First-principles data

Cs₂Zr₉Ru₁₂Al₅Sn₂ in P4̄m2 / DFT-PBEsol / formation energy from the elements: -0.54 eV atom⁻¹
La17PaZn18Si18 in P-62m / DFT (r2SCAN) / mass density: 5.87 g cm⁻³ / decomposition energy ΔE_d (compound minus competing phases): 9 meV per atom / E_coh per atom: 4.10 eV atom⁻¹ / Fermi-level density of states: 0.55 per eV per atom
HoErOs₄ in P6₃mc, (101̄3) surface / r2SCAN+rVV10 / surface energy σ: 2.70 J m-2
Sc₄Bi₃Te in Cmmm / r2SCAN+rVV10 (remark: 100% if the elements aren't told apart) / Wulff area fraction of the main facet family: 68 %
LiMg₃IrPtGa₂ in P4̄m2, (112) surface / r2SCAN+rVV10 / work function Φ: 4.12 eV
Pt10As3Te17 in P-1, (001) surface / RPBE (remark: on the As3Te7 side of (001), S next to As, H to Te) / activation barrier E_a for dissociating gaseous H₂S on the surface, calculated with the RPBE functional: 0.48 eV / transition-state energy E_TS for dissociative adsorption of H₂S with the RPBE functional: 0.48 eV / final-state energy E_FS for H₂S dissociation (adjacent fragments, RPBE): 0.28 eV
KSr7V4O16TeI in P1 / HSEsol / calculated E_gap: 2.84 eV
W₃Ni₂N in P4₁32, (210) surface, treated as non-magnetic / DFT (r2SCAN) / surface energy σ: 2.99 J m-2
PbCu2O4 in I41/a / r2SCAN+U+rVV10 / average volume per atom: 10.8 A^3/atom
Ti₃O₃N₂ in Cmcm / a search for hops corrected in HSE06 (with a learned potential, which alone relaxed some or all structures) / HSE06 migration barrier of interstitial Cu along the lowest-energy path: 0.41 eV
HfTiFe₂ in Fm3̄m / DFT (r2SCAN) / bulk modulus B: 192 GPa
CuTa₁₂Mo₁₁O₄₈ in P1 / r2SCAN+U / net spin moment: 0.01 μ_B/atom
Cu₃Sn₂Ta₂O₁₂ in Pn3̄ / r2SCAN+U (remark: the magnetic order is undecided) / maximum local magnetic moment: 0.70 μB / μ_0M_s: 0.00 T / ferromagnetic stabilization energy relative to the lowest competing magnetic order: -0.2 meV per magnetic atom
Ac₃SiS₂ in Pmma / DFT (r2SCAN) / shear elastic modulus: 37 GPa / modulus of elasticity in tension: 93 GPa
Pt4Ge8P in P4mm / DFT (r2SCAN) / average volume per atom: 19.0 A^3/atom
L21 Ni₂MnGa / DFT-PBEsol / shear elastic modulus: 44 GPa / modulus of elasticity in tension: 122 GPa